Ti on In's site near the interface of amorphous HfO2 on amorphous In2O3, 3.0 Å into the amorphous In2O3 from interface 1 by r2SCAN (remark: one site in one model; a metastable level in HSE06; the glass itself may hold the carrier; involves a charge at which the stack's own anions bond to each other) -> transition level above valence band of amorphous In2O3 (+3/+2) 0.88 eV